First-principles data

PBEsol gives N atoms randomly occupying interstitial sites in hexagonal Co (No. 194) (6.2 per 100 host sites, ferromagnetic initial configuration) a shortest distance from N to the nearest N of 2.53 Å, a shortest distance from N to the nearest Co of 1.79 Å and a shortest distance from Co to the nearest Co of 2.33 Å.
PBEsol predicts that Ta36Si54N10 (amorphous) (melt-and-quench method) (remark: a learned potential made the glass) has a shortest distance from N to the nearest N of 2.49 Å, a shortest distance from N to the nearest Ta of 1.98 Å, a shortest distance from N to the nearest Si of 1.75 Å, a shortest distance from Ta to the nearest Ta of 2.75 Å, a shortest distance from Ta to the nearest Si of 2.44 Å and a shortest distance from Si to the nearest Si of 2.26 Å.
PBEsol predicts that W2N (amorphous) (melt-and-quench method) (remark: a learned potential made the glass) has a shortest distance from N to the nearest N of 2.40 Å, a shortest distance from N to the nearest W of 1.89 Å and a shortest distance from W to the nearest W of 2.47 Å.
PBEsol predicts that randomly placed interstitial N atoms in CuAl2 (I4/mcm) (2.9 per 100 lattice sites) has a shortest distance from N to the nearest N of 4.42 Å, a shortest distance from N to the nearest Cu of 2.99 Å, a shortest distance from N to the nearest Al of 1.87 Å, a shortest distance from Cu to the nearest Cu of 2.36 Å, a shortest distance from Cu to the nearest Al of 2.48 Å and a shortest distance from Al to the nearest Al of 2.62 Å.
PBEsol gives N atoms randomly occupying interstitial sites in tetragonal MoSi2 (No. 139) (N_defects/N_sites = 12.2/100) (remark: not fully relaxed) a shortest distance from N to the nearest N of 2.44 Å, a shortest distance from N to the nearest Mo of 1.95 Å, a shortest distance from N to the nearest Si of 1.70 Å, a shortest distance from Mo to the nearest Mo of 2.85 Å, a shortest distance from Mo to the nearest Si of 2.37 Å and a shortest distance from Si to the nearest Si of 2.32 Å.
PBEsol predicts that W60N15O25 (amorphous) (melt-and-quench method) (remark: its elements have begun to separate, so it may depend on the cell's size; a learned potential made the glass) has a shortest distance from N to the nearest N of 2.47 Å, a shortest distance from N to the nearest O of 2.41 Å, a shortest distance from N to the nearest W of 1.87 Å, a shortest distance from O to the nearest O of 2.26 Å, a shortest distance from O to the nearest W of 1.77 Å and a shortest distance from W to the nearest W of 2.49 Å.
PBEsol predicts that N lattice sites left vacant at random in cubic TaN (No. 225) (12.0 defects per 100 lattice sites, i.e. 24% of the N sublattice) (remark: the perfect host distorts too) has a shortest distance from N to the nearest N of 2.79 Å, a shortest distance from N to the nearest Ta of 2.08 Å and a shortest distance from Ta to the nearest Ta of 2.80 Å.
PBEsol gives Rh65N35 (amorphous) (melt-and-quench method) (remark: some light atoms bonded to each other; partly a metal with trapped N2 molecules; not fully relaxed; a learned potential made the glass) a shortest distance from N to the nearest N of 1.12 Å, a shortest distance from N to the nearest Rh of 1.84 Å and a shortest distance from Rh to the nearest Rh of 2.51 Å.
PBEsol predicts that N atoms randomly occupying interstitial sites in orthorhombic NiSi (No. 62) (N_defects/N_sites = 6.2/100) (remark: a cell changed shape, which a film might not allow) has a shortest distance from N to the nearest N of 2.78 Å, a shortest distance from N to the nearest Ni of 1.86 Å, a shortest distance from N to the nearest Si of 1.71 Å, a shortest distance from Ni to the nearest Ni of 2.49 Å, a shortest distance from Ni to the nearest Si of 2.17 Å and a shortest distance from Si to the nearest Si of 2.49 Å.
PBEsol gives Mo30Si45N25 (amorphous) (melt-and-quench method) (remark: a learned potential made the glass) a shortest distance from N to the nearest N of 2.44 Å, a shortest distance from N to the nearest Mo of 1.88 Å, a shortest distance from N to the nearest Si of 1.65 Å, a shortest distance from Mo to the nearest Mo of 2.49 Å, a shortest distance from Mo to the nearest Si of 2.34 Å and a shortest distance from Si to the nearest Si of 2.25 Å.
PBEsol gives randomly distributed N_C substitutional defects in cubic TiC (No. 225) (12.0 defects per 100 lattice sites, i.e. 24% of the C sublattice) a shortest distance from N to the nearest N of 2.96 Å, a shortest distance from N to the nearest C of 2.98 Å, a shortest distance from N to the nearest Ti of 2.10 Å, a shortest distance from C to the nearest C of 2.99 Å, a shortest distance from C to the nearest Ti of 2.09 Å and a shortest distance from Ti to the nearest Ti of 3.00 Å.
PBEsol predicts that randomly distributed N_C substitutional defects in hexagonal WC (No. 187) (2.9 defects per 100 lattice sites, i.e. 6% of the C sublattice) has a shortest distance from N to the nearest N of 4.03 Å, a shortest distance from N to the nearest C of 2.81 Å, a shortest distance from N to the nearest W of 2.18 Å, a shortest distance from C to the nearest C of 2.81 Å, a shortest distance from C to the nearest W of 2.17 Å and a shortest distance from W to the nearest W of 2.82 Å.
PBEsol predicts that N atoms randomly occupying interstitial sites in cubic Ta (No. 229) (N_defects/N_sites = 12.0/100) has a shortest distance from N to the nearest N of 2.78 Å, a shortest distance from N to the nearest Ta of 1.92 Å and a shortest distance from Ta to the nearest Ta of 2.54 Å.
PBEsol gives Ta lattice sites left vacant at random in trigonal Ta2N (No. 164) (3.0 defects per 100 lattice sites, i.e. 5% of the Ta sublattice) a shortest distance from N to the nearest N of 2.94 Å, a shortest distance from N to the nearest Ta of 2.03 Å and a shortest distance from Ta to the nearest Ta of 2.86 Å.
PBEsol predicts that N atoms randomly occupying interstitial sites in cubic RhAl (No. 221) (N_defects/N_sites = 6.1/100) (remark: a cell changed shape, which a film might not allow; not fully relaxed) has a shortest distance from N to the nearest N of 2.63 Å, a shortest distance from N to the nearest Al of 1.79 Å, a shortest distance from N to the nearest Rh of 2.01 Å, a shortest distance from Al to the nearest Al of 2.68 Å, a shortest distance from Al to the nearest Rh of 2.35 Å and a shortest distance from Rh to the nearest Rh of 2.67 Å.
PBEsol gives N atoms randomly occupying interstitial sites in hexagonal Ti (No. 194) (N_defects/N_sites = 6.2/100) a shortest distance from N to the nearest N of 2.93 Å, a shortest distance from N to the nearest Ti of 2.03 Å and a shortest distance from Ti to the nearest Ti of 2.77 Å.